Within r2SCAN+rVV10, SiCl4 on mixed Cl/NH-terminated β-Si3N4(0001), 6.0 Cl and 6.0 NH per nm² (molecular adsorption, coverage 0.67 nm⁻²) is found to have a closest-contact distance between adsorbate Cl and surface Cl atoms not bonded to each other of 3.60 Å and a maximum adsorption-induced Si–Cl bond length change of 0.001 Å.
Within r2SCAN+rVV10, BCl3 adsorbed on Cl-terminated Si(111), with one Cl on each top Si atom (molecular adsorption, coverage 0.87 nm⁻²) is found to have a closest-contact distance between adsorbate Cl and surface Cl atoms not bonded to each other of 3.68 Å and a maximum adsorption-induced B–Cl bond length change of 0.001 Å.
Cl2 on chlorinated monoclinic HfO2(-111) with 2.3 singly coordinated (terminal) and 6.9 bridging Cl per nm² (molecular adsorption, coverage 0.76 nm⁻²) was studied in r2SCAN+rVV10, where its closest-contact distance between adsorbate Cl and surface Cl atoms not bonded to each other equals 2.94 Å and its largest adsorption-induced change in Cl-Cl bond length equals 0.025 Å.
SiCl4 adsorbed on Ge(111), with one Cl on each top Ge atom (coverage 0.80 per nm², intact) was studied in r2SCAN+rVV10, where its closest-contact distance between adsorbate Cl and surface Cl atoms not bonded to each other equals 3.66 Å and its maximum adsorption-induced Si–Cl bond length change equals 0.001 Å.